Relaxed structures from a DFT study of the etch step (*N)2(*NH)SiCl + HCl(g) → (*N)(*NH)SiCl2 + *NH (HCl breaking the Si-N back bond (to *N)) on β-Si3N4(0001) with 6.0 Cl and 6.0 NH per nm²

They can include metastable forms, forms that only their symmetry keeps from distorting, and reference structures, such as a clean host or a free molecule. Many lattices were held, and may come from another functional. Learned potentials proposed many of the starting structures, and made any amorphous part.

A slab (10 Cl, 28 H, 60 N and 45 Si atoms), relaxed in r2SCAN+rVV10 with the first 60 atoms held:
143
Lattice="13.1581 0 0 -6.5791 11.3953 0 0 0 25" pbc="T T F"
H 10.907 0.976 6
H 6.859 1.361 6
H 1.971 1.461 6
H 4.328 4.775 6
H 0.28 5.159 6
H 8.55 5.26 6
H -2.251 8.573 6
H 6.859 8.958 6
H 1.971 9.058 6
H 4.546 1.866 6.36
H -0.657 2.727 6.36
H 9.269 3.005 6.359
H -2.033 5.664 6.36
H 5.922 6.525 6.36
H 2.689 6.803 6.359
H 4.546 9.463 6.36
H -0.657 10.323 6.36
H -3.89 10.602 6.359
N 8.772 0 7.197
Si 10.487 0.212 7.197
Si 7.731 1.379 7.197
Si 1.52 2.207 7.197
N -0.203 2.392 7.197
N 4.609 2.426 7.197
N 8.752 2.779 7.197
N 2.193 3.798 7.197
Si 3.908 4.011 7.197
Si 1.152 5.177 7.197
Si 8.099 6.006 7.197
N -1.97 6.225 7.197
N 6.376 6.191 7.197
N 2.173 6.577 7.197
N -4.386 7.597 7.197
Si -2.672 7.809 7.197
Si 7.731 8.975 7.197
Si 1.52 9.804 7.197
N -0.203 9.989 7.197
N 4.609 10.023 7.197
N -4.406 10.375 7.197
N 4.386 0 8.649
N 10.985 1.02 8.649
N 1.97 1.372 8.649
N 6.783 1.406 8.649
Si 5.059 1.591 8.649
Si -1.152 2.42 8.649
Si 9.251 3.586 8.649
N -2.193 3.799 8.649
N 4.406 4.818 8.649
N 0.203 5.205 8.649
N 8.549 5.171 8.649
Si -1.52 5.389 8.649
Si 5.427 6.218 8.649
Si 2.672 7.384 8.649
N 4.386 7.597 8.649
N -2.173 8.617 8.649
N 1.97 8.969 8.649
N 6.782 9.003 8.649
Si 5.059 9.188 8.649
Si -1.152 10.017 8.649
Si -3.908 11.183 8.649
Si 10.51 0.209 10.111
Si 7.748 1.364 10.083
Si 1.5 2.18 10.148
N -0.219 2.394 10.099
N 4.611 2.424 10.082
N 8.748 2.778 10.08
Si 3.901 4.003 10.093
Si 1.157 5.181 10.093
Si 8.09 6.013 10.093
N -1.973 6.22 10.084
N 6.36 6.189 10.095
N 2.189 6.574 10.087
N 8.766 7.603 10.105
Si -2.673 7.806 10.095
Si 7.731 8.988 10.104
Si 1.518 9.801 10.098
N -0.209 9.988 10.092
N 4.634 10.017 10.109
N -4.4 10.386 10.098
N 2.215 11.386 10.101
N 2.185 3.782 10.185
N 6.79 1.352 11.514
Si 5.091 1.586 11.519
Si 9.217 3.59 11.535
N 4.355 4.849 11.535
N 0.189 5.21 11.519
N 8.547 5.175 11.532
Si -1.537 5.387 11.538
N -2.168 8.607 11.542
N 1.97 8.956 11.544
N 4.395 0.01 11.627
N 11 1.036 11.574
N 1.92 1.331 11.631
Si -1.168 2.463 11.555
N 10.924 3.812 11.609
Si 5.416 6.223 11.551
Si 2.669 7.378 11.553
N 6.792 9.002 11.57
Si 5.069 9.201 11.586
Si -1.157 10.008 11.552
Si -3.892 11.165 11.571
N 4.385 7.605 11.665
N 4.701 2.534 12.863
N -0.139 2.73 12.892
N 8.662 2.732 12.89
N 6.432 6.155 12.911
N -1.993 6.266 12.916
N 2.137 6.459 12.89
N -0.153 9.972 12.922
N 4.534 10.084 12.946
N -4.287 10.198 12.914
Si 10.436 0.243 13.009
Si 7.71 1.341 12.972
Si 3.955 4.019 12.975
Si 1.08 5.133 12.974
Si 8.112 5.989 12.983
N 8.784 7.551 13.047
Si -2.687 7.809 12.987
Si 7.764 8.914 12.999
Si 1.527 9.806 12.98
N 2.168 11.382 13.021
Si 1.376 1.91 13.195
N 2.19 3.74 13.284
H 4.615 1.984 13.712
H -0.71 2.752 13.736
H 9.118 2.993 13.756
H -2.071 5.713 13.762
H 6 6.502 13.759
H 2.582 6.722 13.763
H 4.532 9.547 13.806
H -0.609 10.24 13.787
H -3.889 10.523 13.79
Cl 0.307 0.377 14.226
H 2.214 3.78 14.312
Cl 6.709 1.318 14.776
Cl 10.656 1.29 14.792
Cl 4.421 4.915 14.781
Cl 8.624 5.114 14.785
Cl 0.165 5.248 14.825
Cl -2.17 8.638 14.806
Cl 6.697 8.734 14.77
Cl 2.041 8.912 14.771
Cl 2.834 1.526 14.88

A slab (10 Cl, 28 H, 60 N and 45 Si atoms), relaxed in r2SCAN+rVV10 with the first 60 atoms held:
143
Lattice="13.1581 0 0 -6.5791 11.3953 0 0 0 25" pbc="T T F"
H 10.907 0.976 6
H 6.859 1.361 6
H 1.971 1.461 6
H 4.328 4.775 6
H 0.28 5.159 6
H 8.55 5.26 6
H -2.251 8.573 6
H 6.859 8.958 6
H 1.971 9.058 6
H 4.546 1.866 6.36
H -0.657 2.727 6.36
H 9.269 3.005 6.359
H -2.033 5.664 6.36
H 5.922 6.525 6.36
H 2.689 6.803 6.359
H 4.546 9.463 6.36
H -0.657 10.323 6.36
H -3.89 10.602 6.359
N 8.772 0 7.197
Si 10.487 0.212 7.197
Si 7.731 1.379 7.197
Si 1.52 2.207 7.197
N -0.203 2.392 7.197
N 4.609 2.426 7.197
N 8.752 2.779 7.197
N 2.193 3.798 7.197
Si 3.908 4.011 7.197
Si 1.152 5.177 7.197
Si 8.099 6.006 7.197
N -1.97 6.225 7.197
N 6.376 6.191 7.197
N 2.173 6.577 7.197
N -4.386 7.597 7.197
Si -2.672 7.809 7.197
Si 7.731 8.975 7.197
Si 1.52 9.804 7.197
N -0.203 9.989 7.197
N 4.609 10.023 7.197
N -4.406 10.375 7.197
N 4.386 0 8.649
N 10.985 1.02 8.649
N 1.97 1.372 8.649
N 6.783 1.406 8.649
Si 5.059 1.591 8.649
Si -1.152 2.42 8.649
Si 9.251 3.586 8.649
N -2.193 3.799 8.649
N 4.406 4.818 8.649
N 0.203 5.205 8.649
N 8.549 5.171 8.649
Si -1.52 5.389 8.649
Si 5.427 6.218 8.649
Si 2.672 7.384 8.649
N 4.386 7.597 8.649
N -2.173 8.617 8.649
N 1.97 8.969 8.649
N 6.782 9.003 8.649
Si 5.059 9.188 8.649
Si -1.152 10.017 8.649
Si -3.908 11.183 8.649
N 8.773 0.008 10.079
Si 10.483 0.218 10.093
Si 7.738 1.385 10.088
N -0.227 2.389 10.109
N 4.594 2.416 10.084
N 8.755 2.796 10.098
N 2.187 3.763 10.142
Si 3.899 4.012 10.098
Si 1.158 5.164 10.112
Si 8.105 6.01 10.086
N -1.959 6.221 10.103
N 6.384 6.219 10.077
N 2.18 6.58 10.103
N -4.386 7.597 10.1
Si -2.673 7.807 10.093
Si 7.73 8.965 10.09
Si 1.52 9.818 10.088
N -0.21 9.986 10.092
N 4.616 10.03 10.095
N -4.363 10.331 10.077
Si 1.489 2.168 10.161
N 10.936 1.053 11.54
N 6.766 1.357 11.512
Si 5.069 1.617 11.54
N 4.41 4.879 11.503
N 8.626 5.209 11.526
Si 5.439 6.247 11.528
N -2.216 8.666 11.538
N 2.001 9.003 11.532
N 6.772 9.029 11.546
Si -1.142 10.022 11.55
Si -3.872 11.146 11.509
N 1.836 1.215 11.606
Si -1.138 2.402 11.588
Si 9.255 3.599 11.558
N 0.204 5.189 11.562
Si -1.508 5.388 11.567
Si 2.672 7.412 11.558
Si 5.045 9.228 11.573
N 4.391 0.009 11.668
N -2.175 3.791 11.702
N 4.394 7.628 11.661
H 1.91 3.089 12.753
N 4.674 2.581 12.865
N 8.61 2.778 12.897
N 6.483 6.178 12.864
N -1.981 6.311 12.923
N 2.079 6.64 12.95
N -0.15 9.944 12.923
N 4.579 10.156 12.941
N 8.719 0.014 12.993
Si 10.396 0.282 12.988
Si 7.684 1.369 12.968
N -0.096 2.237 12.956
Si 3.941 4.093 12.967
Si 1.154 5.228 13.009
Si 8.16 6.052 12.955
N -4.362 7.656 13.011
Si -2.668 7.842 12.979
Si 7.673 8.93 13.001
Si 1.532 9.824 12.975
N -4.589 10.464 12.998
N 2.264 3.978 13.052
Si 1.123 1.03 13.28
H 4.557 2.034 13.71
H 6.021 6.38 13.742
H -0.59 2.509 13.804
H 9.038 3.047 13.775
H -1.925 5.806 13.801
H 2.553 6.896 13.808
H 4.597 9.63 13.809
H -0.595 10.249 13.781
H -3.922 10.485 13.777
Cl 10.571 1.378 14.742
Cl 2.655 1.498 14.684
Cl 6.611 8.573 14.732
Cl 6.675 1.308 14.766
Cl 4.457 4.997 14.759
Cl 0.106 5.136 14.789
Cl 8.677 5.217 14.768
Cl -2.247 8.772 14.776
Cl 2.076 9.031 14.806
Cl 0.113 0.16 14.94

A slab (10 Cl, 28 H, 60 N and 45 Si atoms), relaxed in r2SCAN+rVV10 with the first 60 atoms held:
143
Lattice="13.1581 0 0 -6.5791 11.3953 0 0 0 25" pbc="T T F"
H 10.907 0.976 6
H 6.859 1.361 6
H 1.971 1.461 6
H 4.328 4.775 6
H 0.28 5.159 6
H 8.55 5.26 6
H -2.251 8.573 6
H 6.859 8.958 6
H 1.971 9.058 6
H 4.546 1.866 6.36
H -0.657 2.727 6.36
H 9.269 3.005 6.359
H -2.033 5.664 6.36
H 5.922 6.525 6.36
H 2.689 6.803 6.359
H 4.546 9.463 6.36
H -0.657 10.323 6.36
H -3.89 10.602 6.359
N 8.772 0 7.197
Si 10.487 0.212 7.197
Si 7.731 1.379 7.197
Si 1.52 2.207 7.197
N -0.203 2.392 7.197
N 4.609 2.426 7.197
N 8.752 2.779 7.197
N 2.193 3.798 7.197
Si 3.908 4.011 7.197
Si 1.152 5.177 7.197
Si 8.099 6.006 7.197
N -1.97 6.225 7.197
N 6.376 6.191 7.197
N 2.173 6.577 7.197
N -4.386 7.597 7.197
Si -2.672 7.809 7.197
Si 7.731 8.975 7.197
Si 1.52 9.804 7.197
N -0.203 9.989 7.197
N 4.609 10.023 7.197
N -4.406 10.375 7.197
N 4.386 0 8.649
N 10.985 1.02 8.649
N 1.97 1.372 8.649
N 6.783 1.406 8.649
Si 5.059 1.591 8.649
Si -1.152 2.42 8.649
Si 9.251 3.586 8.649
N -2.193 3.799 8.649
N 4.406 4.818 8.649
N 0.203 5.205 8.649
N 8.549 5.171 8.649
Si -1.52 5.389 8.649
Si 5.427 6.218 8.649
Si 2.672 7.384 8.649
N 4.386 7.597 8.649
N -2.173 8.617 8.649
N 1.97 8.969 8.649
N 6.782 9.003 8.649
Si 5.059 9.188 8.649
Si -1.152 10.017 8.649
Si -3.908 11.183 8.649
N 8.772 -0.001 10.104
Si 10.488 0.206 10.098
Si 7.736 1.383 10.098
Si 1.513 2.209 10.097
N -0.214 2.388 10.097
N 4.618 2.419 10.097
N 8.755 2.789 10.097
N 2.193 3.798 10.105
Si 3.909 4.004 10.096
Si 1.157 5.183 10.097
Si 8.092 6.008 10.098
N -1.961 6.217 10.097
N 6.365 6.186 10.097
N 2.177 6.588 10.097
N -4.386 7.596 10.104
Si -2.669 7.802 10.098
Si 7.736 8.98 10.097
Si 1.513 9.806 10.098
N -0.214 9.985 10.097
N 4.619 10.016 10.097
N -4.404 10.387 10.097
N 10.967 1.027 11.549
N 1.985 1.384 11.549
N 6.786 1.387 11.549
N 4.389 4.825 11.548
N 0.206 5.187 11.548
N 1.984 8.98 11.549
N 6.786 8.985 11.549
N 4.386 -0.001 11.645
Si 5.07 1.586 11.555
Si -1.161 2.413 11.556
Si 9.248 3.596 11.557
N -2.194 3.798 11.645
N 8.561 5.181 11.55
Si -1.511 5.385 11.556
Si 5.42 6.212 11.556
Si 2.671 7.396 11.555
N 4.387 7.598 11.645
N -2.189 8.622 11.55
Si 5.071 9.186 11.557
Si -1.16 10.009 11.557
Si -3.909 11.193 11.557
N -0.142 2.391 12.92
N 4.581 2.48 12.919
N 8.719 2.725 12.921
N 6.436 6.187 12.922
N -1.999 6.277 12.922
N 2.145 6.522 12.919
N -0.142 9.989 12.921
N 4.581 10.079 12.92
N -4.439 10.325 12.922
Si 10.465 0.221 12.992
Si 7.735 1.355 12.992
Si 1.536 2.221 12.99
Si 3.885 4.016 12.985
Si 1.157 5.156 12.988
Si 8.115 6.02 12.992
Si -2.693 7.815 12.992
Si 7.736 8.953 12.991
Si 1.537 9.82 12.991
N 8.772 0 13.059
N 2.193 3.798 13.063
N -4.386 7.596 13.058
H 4.59 1.955 13.786
H -0.601 2.645 13.787
H 9.171 2.995 13.787
H -2.001 5.748 13.786
H 5.984 6.477 13.781
H 2.586 6.802 13.787
H 4.59 9.553 13.787
H -0.6 10.246 13.787
H -3.979 10.586 13.786
Cl 10.967 1.1 14.791
Cl 2.047 1.352 14.793
Cl 6.722 1.351 14.792
Cl 4.391 4.891 14.794
Cl 8.625 5.148 14.793
Cl 0.152 5.153 14.793
Cl -2.193 8.696 14.792
Cl 2.047 8.945 14.791
Cl 6.722 8.944 14.791
H 2.447 3.989 16.486
Cl 2.201 3.825 17.733

A slab (10 Cl, 28 H, 60 N and 45 Si atoms), relaxed in r2SCAN+rVV10 with the first 60 atoms held:
143
Lattice="13.1581 0 0 -6.5791 11.3953 0 0 0 25" pbc="T T F"
H 10.907 0.976 6
H 6.859 1.361 6
H 1.971 1.461 6
H 4.328 4.775 6
H 0.28 5.159 6
H 8.55 5.26 6
H -2.251 8.573 6
H 6.859 8.958 6
H 1.971 9.058 6
H 4.546 1.866 6.36
H -0.657 2.727 6.36
H 9.269 3.005 6.359
H -2.033 5.664 6.36
H 5.922 6.525 6.36
H 2.689 6.803 6.359
H 4.546 9.463 6.36
H -0.657 10.323 6.36
H -3.89 10.602 6.359
N 8.772 0 7.197
Si 10.487 0.212 7.197
Si 7.731 1.379 7.197
Si 1.52 2.207 7.197
N -0.203 2.392 7.197
N 4.609 2.426 7.197
N 8.752 2.779 7.197
N 2.193 3.798 7.197
Si 3.908 4.011 7.197
Si 1.152 5.177 7.197
Si 8.099 6.006 7.197
N -1.97 6.225 7.197
N 6.376 6.191 7.197
N 2.173 6.577 7.197
N -4.386 7.597 7.197
Si -2.672 7.809 7.197
Si 7.731 8.975 7.197
Si 1.52 9.804 7.197
N -0.203 9.989 7.197
N 4.609 10.023 7.197
N -4.406 10.375 7.197
N 4.386 0 8.649
N 10.985 1.02 8.649
N 1.97 1.372 8.649
N 6.783 1.406 8.649
Si 5.059 1.591 8.649
Si -1.152 2.42 8.649
Si 9.251 3.586 8.649
N -2.193 3.799 8.649
N 4.406 4.818 8.649
N 0.203 5.205 8.649
N 8.549 5.171 8.649
Si -1.52 5.389 8.649
Si 5.427 6.218 8.649
Si 2.672 7.384 8.649
N 4.386 7.597 8.649
N -2.173 8.617 8.649
N 1.97 8.969 8.649
N 6.782 9.003 8.649
Si 5.059 9.188 8.649
Si -1.152 10.017 8.649
Si -3.908 11.183 8.649
N 8.772 0 10.104
Si 10.488 0.205 10.097
Si 7.736 1.383 10.098
Si 1.513 2.21 10.097
N -0.214 2.388 10.096
N 4.618 2.419 10.097
N 8.755 2.789 10.097
N 2.193 3.799 10.104
Si 3.909 4.004 10.098
Si 1.157 5.183 10.098
Si 8.092 6.008 10.098
N -1.961 6.217 10.097
N 6.365 6.187 10.097
N 2.176 6.588 10.097
N -4.386 7.597 10.104
Si -2.669 7.802 10.098
Si 7.736 8.98 10.097
Si 1.512 9.806 10.098
N -0.214 9.985 10.097
N 4.619 10.016 10.097
N -4.404 10.387 10.097
N 10.969 1.025 11.549
N 1.982 1.383 11.549
N 6.786 1.388 11.55
N 4.389 4.824 11.55
N 0.207 5.188 11.55
N 8.563 5.182 11.55
N -2.189 8.622 11.55
N 1.983 8.98 11.55
N 6.786 8.987 11.549
N 4.386 0 11.644
Si 5.07 1.587 11.556
Si -1.161 2.413 11.555
Si 9.249 3.597 11.556
N -2.193 3.798 11.644
Si -1.51 5.386 11.556
Si 5.419 6.211 11.556
Si 2.67 7.395 11.556
N 4.386 7.597 11.645
Si 5.07 9.184 11.556
Si -1.16 10.01 11.556
Si -3.909 11.194 11.556
N -0.143 2.391 12.92
N 4.578 2.478 12.921
N 8.722 2.725 12.921
N 6.437 6.191 12.921
N -2.001 6.277 12.921
N 2.144 6.524 12.921
N -0.142 9.991 12.921
N 4.581 10.076 12.921
N -4.437 10.324 12.921
Si 10.465 0.218 12.988
Si 7.736 1.356 12.992
Si 1.536 2.224 12.988
Si 3.887 4.017 12.992
Si 1.158 5.156 12.991
Si 8.116 6.021 12.992
Si -2.693 7.816 12.991
Si 7.736 8.953 12.989
Si 1.536 9.82 12.991
N 8.773 0 13.06
N 2.193 3.798 13.06
N -4.386 7.597 13.059
H 4.592 1.954 13.788
H -0.596 2.683 13.778
H 9.169 2.999 13.788
H -1.998 5.75 13.786
H 5.978 6.449 13.787
H 2.603 6.787 13.785
H 4.562 9.541 13.781
H -0.601 10.253 13.786
H -3.962 10.573 13.78
Cl 10.97 1.097 14.792
Cl 2.041 1.349 14.794
Cl 6.726 1.353 14.793
Cl 4.389 4.894 14.793
Cl 0.144 5.146 14.79
Cl 8.624 5.148 14.793
Cl -2.194 8.698 14.79
Cl 2.047 8.945 14.79
Cl 6.727 8.953 14.793
H 0.026 0.128 16.427
Cl 6.563 11.363 17.697

A slab (10 Cl, 28 H, 60 N and 45 Si atoms), relaxed in r2SCAN+rVV10 with the first 60 atoms held:
143
Lattice="13.1581 0 0 -6.5791 11.3953 0 0 0 25" pbc="T T F"
H 10.907 0.976 6
H 6.859 1.361 6
H 1.971 1.461 6
H 4.328 4.775 6
H 0.28 5.159 6
H 8.55 5.26 6
H -2.251 8.573 6
H 6.859 8.958 6
H 1.971 9.058 6
H 4.546 1.866 6.36
H -0.657 2.727 6.36
H 9.269 3.005 6.359
H -2.033 5.664 6.36
H 5.922 6.525 6.36
H 2.689 6.803 6.359
H 4.546 9.463 6.36
H -0.657 10.323 6.36
H -3.89 10.602 6.359
N 8.772 0 7.197
Si 10.487 0.212 7.197
Si 7.731 1.379 7.197
Si 1.52 2.207 7.197
N -0.203 2.392 7.197
N 4.609 2.426 7.197
N 8.752 2.779 7.197
N 2.193 3.798 7.197
Si 3.908 4.011 7.197
Si 1.152 5.177 7.197
Si 8.099 6.006 7.197
N -1.97 6.225 7.197
N 6.376 6.191 7.197
N 2.173 6.577 7.197
N -4.386 7.597 7.197
Si -2.672 7.809 7.197
Si 7.731 8.975 7.197
Si 1.52 9.804 7.197
N -0.203 9.989 7.197
N 4.609 10.023 7.197
N -4.406 10.375 7.197
N 4.386 0 8.649
N 10.985 1.02 8.649
N 1.97 1.372 8.649
N 6.783 1.406 8.649
Si 5.059 1.591 8.649
Si -1.152 2.42 8.649
Si 9.251 3.586 8.649
N -2.193 3.799 8.649
N 4.406 4.818 8.649
N 0.203 5.205 8.649
N 8.549 5.171 8.649
Si -1.52 5.389 8.649
Si 5.427 6.218 8.649
Si 2.672 7.384 8.649
N 4.386 7.597 8.649
N -2.173 8.617 8.649
N 1.97 8.969 8.649
N 6.782 9.003 8.649
Si 5.059 9.188 8.649
Si -1.152 10.017 8.649
Si -3.908 11.183 8.649
N 8.772 -0.001 10.104
Si 10.488 0.205 10.097
Si 7.736 1.383 10.098
Si 1.513 2.21 10.096
N -0.214 2.387 10.097
N 4.617 2.419 10.098
N 8.753 2.79 10.097
N 2.193 3.798 10.104
Si 3.909 4.004 10.097
Si 1.157 5.183 10.098
Si 8.093 6.007 10.098
N -1.961 6.217 10.098
N 6.365 6.186 10.097
N 2.176 6.588 10.097
N -4.386 7.597 10.104
Si -2.669 7.802 10.098
Si 7.736 8.98 10.098
Si 1.513 9.805 10.098
N -0.214 9.985 10.097
N 4.619 10.016 10.097
N -4.405 10.388 10.097
N 10.967 1.025 11.549
N 1.985 1.383 11.548
N 6.786 1.389 11.55
N 4.389 4.824 11.549
N 0.207 5.187 11.549
N -2.19 8.622 11.55
N 1.983 8.98 11.549
N 4.386 -0.001 11.645
Si 5.07 1.587 11.556
Si -1.162 2.411 11.555
Si 9.248 3.597 11.557
N -2.193 3.798 11.645
N 8.562 5.182 11.55
Si -1.51 5.385 11.557
Si 5.42 6.211 11.556
Si 2.671 7.395 11.556
N 4.387 7.597 11.644
N 6.786 8.988 11.55
Si 5.07 9.185 11.556
Si -1.159 10.009 11.556
Si -3.908 11.192 11.556
N -0.142 2.389 12.921
N 4.578 2.479 12.921
N 8.72 2.726 12.922
N 6.437 6.19 12.921
N -1.999 6.277 12.922
N 2.145 6.524 12.921
N -0.142 9.988 12.921
N 4.579 10.076 12.92
N -4.436 10.324 12.922
Si 10.465 0.219 12.992
Si 7.737 1.355 12.991
Si 1.536 2.228 12.981
Si 3.888 4.018 12.99
Si 1.157 5.157 12.991
Si 8.116 6.021 12.993
Si -2.693 7.815 12.991
Si 7.736 8.954 12.992
Si 1.536 9.819 12.991
N 8.771 -0.001 13.058
N 2.194 3.799 13.061
N -4.386 7.598 13.061
H 4.612 1.962 13.792
H -0.6 2.659 13.784
H 9.182 2.986 13.786
H -1.993 5.751 13.788
H 5.979 6.454 13.785
H 2.596 6.795 13.787
H 4.588 9.551 13.787
H -0.6 10.248 13.787
H -3.952 10.564 13.779
Cl 10.97 1.098 14.787
Cl 2.045 1.345 14.792
Cl 6.724 1.349 14.794
Cl 4.391 4.892 14.793
Cl 0.145 5.141 14.789
Cl 8.625 5.147 14.794
Cl -2.194 8.697 14.792
Cl 2.045 8.945 14.792
Cl 6.727 8.958 14.795
H 0.482 2.222 16.576
Cl -0.311 2.519 17.542
